BaSnMoO6 (space group P-1) | r²SCAN | formation energy -2.40 eV/atom
Sr6C (space group P-31m) | r²SCAN | formation energy 0.15 eV/atom
Sc2VFe3 (space group P63/mmc) | r²SCAN | formation energy -0.12 eV/atom
PdNbO4 (space group P2/c) | r²SCAN | formation energy -1.84 eV/atom
Mo3Te5 (space group Cm) | r²SCAN+rVV10 | formation energy -0.26 eV/atom
Cs3OsO4 (space group I4/mmm) | r²SCAN | formation energy -1.51 eV/atom
AlTi3N5 (space group P-1) | r²SCAN | formation energy -1.59 eV/atom
YFe (space group Pnma) | PBEsol | formation energy -0.01 eV/atom
NbRuS4 (space group C2/m) | r²SCAN | formation energy -0.90 eV/atom
RbAu (space group P63/mmc) | r²SCAN | formation energy -0.27 eV/atom
PbAlF7 (space group P21) | r²SCAN | formation energy -2.82 eV/atom
ScIn5S4 (space group Pnnm) | r²SCAN+rVV10 | formation energy -0.79 eV/atom
LiCaCu3Os3O12 (space group R-3) | r²SCAN+U | formation energy -1.39 eV/atom
ScGaSiO5 (space group C2/m) | r²SCAN | formation energy -2.95 eV/atom
Mg2Fe13V8O32 (space group C2/m) | r²SCAN | formation energy -2.13 eV/atom
Ca2Fe3O7 (space group P21) | r²SCAN | formation energy -2.15 eV/atom